Computed values

* CoSe, nanosheet, two layers, turned 180°, Se over Se: HSEsol work function 4.66 eV
* TaSe2, nanosheet, two layers, turned 180°, Se over Se: DFT (LDA) work function 4.98 eV
* MnSeTe, nanosheet, two layers, parallel, Se over Te: HSE03 (remark: doubtful) work function 4.92 eV
* Ni3GaTe2, nanosheet, two layers, parallel, Te over Te: r2SCAN+D3(BJ) work function 4.37 eV
* HfBiTe, nanosheet: N12-SX (remark: doubtful) work function 4.44 eV
* GeSb2Se4, nanosheet, two layers, turned 180°, Se over Ge: DFT-HSE06 (remark: doubtful: the k-mesh, or the interpolation on it, may be too coarse) work function 5.83 eV
* SnZnS2, nanosheet, two layers, parallel, S over a hollow: DFT-r2SCAN (remark: doubtful) work function 3.27 eV
* Mn2Ga2Se5, nanosheet: rVV10 (remark: not the ground state) work function 4.24 eV